Calculated properties

With transition-state theory with Eckart tunneling on ωB97M-V//ωB97X-D3(BJ), we obtain for the gas-phase protolysis Ir(EtCp)(chd) + HI → Ir(chd)I + EtCpH (EtCpH: 1-ethylcyclopentadiene, chd: 1,3-cyclohexadiene) (remark: this method missed its lab check on rates) a log10 of the rate constant in cm³ molecule⁻¹ s⁻¹ (100 °C, high-pressure limit) of -25.8, a log10 of the rate constant in cm³ molecule⁻¹ s⁻¹ (200 °C, high-pressure limit) of -23.3, a log10 of the rate constant in cm³ molecule⁻¹ s⁻¹ (300 °C, high-pressure limit) of -21.7 and a log10 of the rate constant in cm³ molecule⁻¹ s⁻¹ (400 °C, high-pressure limit) of -20.5.
With transition-state theory with Eckart tunneling on r2SCAN-D4//ωB97X-D3(BJ), we obtain for the gas-phase ligand-exchange reaction WCl6 + SiH2I2 → WCl5I + SiH2ClI (remark: not checked against measurements) a log10 of the rate constant in cm³ molecule⁻¹ s⁻¹ (100 °C, high-pressure limit) of -37.3, a log10 of the rate constant in cm³ molecule⁻¹ s⁻¹ (200 °C, high-pressure limit) of -32.6, a log10 of the rate constant in cm³ molecule⁻¹ s⁻¹ (300 °C, high-pressure limit) of -29.5 and a log10 of the rate constant in cm³ molecule⁻¹ s⁻¹ (400 °C, high-pressure limit) of -27.3.